Conduction-band electrons in Ba$_{2}$SiS$_{4}$ (barium orthothiosilicate) (Pnma) was studied in r2SCAN with spin–orbit coupling, where its thermopower S with 1e+18 carriers/cm³ at 900 K equals -692 uV/K, its thermopower S with 1e+19 carriers/cm³ at 900 K equals -494 uV/K, its thermopower S with 1e+20 carriers/cm³ at 900 K equals -299 uV/K and its thermopower S with 1e+21 carriers/cm³ at 900 K equals -131 uV/K.
Within DFT-r2SCAN, ZnSiN2 (I-42d) is found to have a V/N of 10 Å³ per atom.
Al5As2PSe3 (Pmm2) was studied in DFT-r2SCAN, where its electronic contribution to the dielectric constant equals 6.54, its ε$_{ionic}$ equals 2.45, its refractive index n equals 2.56, its n$_{max}$ − n$_{min}$ equals 0.015, its below-gap reflectance equals 0.192 and its optical polarizability equals 40.2 Å³ per formula unit.
Within DFT-r2SCAN, delta′-Ti2N (I41/amd) (at 300 K) is found to have a median MFP of heat-carrying phonons of 140 nm, a median speed of heat-carrying phonons of 4.2 km/s and a median heat-carrier lifetime of 25 ps.